r2SCAN+rVV10 run on NdP3O9·3H2O [P-6] finished: density = 3.17 g/cm^3, energy relative to the most stable decomposition products = 36 meV per atom
r2SCAN+rVV10 run on cesium auride oxide [P63/mmc] finished: computed bandgap energy = 1.65 eV
r²SCAN run on Sc2MnFeSi2 (scandium manganese iron silicide) [Pmc21] finished: energetic preference for ferromagnetism over the lowest-lying alternative ordering = -71 meV per magnetic atom
an optimally tuned hybrid (PBE-based) run on AsO2 [Pnma] finished: short-range HFX fraction αSR (tuned) = 28.2 %, Wannier spread Ω of the orbital used for tuning = 1.16 Å²